Computed values

We ran PBE on Sn2S3Se (P3m1) (at 1.5 GPa) (remark: doubtful) and found that its mean density of states in a window of roughly ±0.2 eV centred on EF is 0.212 states/eV per atom.
We ran PBE on YGaAlN3 (Cm) ([001] axis strained by +1.5%, remaining dimensions unchanged) and found that its mean nearest-neighbor separation is 1.991 angstrom, its d_min(N–first shell) is 1.909 angstrom and its d_max from N to its first coordination shell is 2.013 angstrom.